DFT results

Task: estimate the GGA-PBEsol result for CsCl-type MoTa.
Answer: electron-phonon coupling constant λ 0.255 and 300 K electron mean free path 17.02 nm

Task: estimate the PBE+D3(BJ) result for CuAu-ordered GaAlN2 in P-4m2 (+0.8% biaxial strain in the (001) plane).
Answer: calculated band gap E$_g$ 2.86 eV